Task: estimate the PET-OMat-S (machine-learned potential) result for orthorhombic Sr2Ca2SnGe (No. 31).
Answer: volume per atom 33.2 Å³/atom

Task: estimate the DFT-PBEsol result for tetragonal ScTaRuFe (No. 99).
Answer: volume per atom 14.9 Å³/atom

Q: What does PBE+D3(BJ) give for monoclinic CuGaSTe (No. 6)?
A: The volume per atom is 23.7 Å³/atom.

Task: estimate the DFT (r2SCAN) result for orthorhombic Ba2TeS5 (No. 35).
Answer: volume per atom 26.5 Å³/atom

Q: What does r2SCAN+rVV10 give for ScLa2FeO6 (R-3) (remark: not the ground state)?
A: The volume per atom is 12.6 Å³/atom.

Task: estimate the DFT (r2SCAN) result for tetragonal Pb2HfSnO6 (No. 99).
Answer: volume per atom 13.9 Å³/atom

Task: estimate the PET-OMat-S (machine-learned potential) result for SrEuSi3Ge (Imm2).
Answer: volume per atom 22.7 Å³/atom

Task: estimate the PET-OMat-S (machine-learned potential) result for monoclinic Pd2Pt2GeSi3 (No. 6).
Answer: volume per atom 15.6 Å³/atom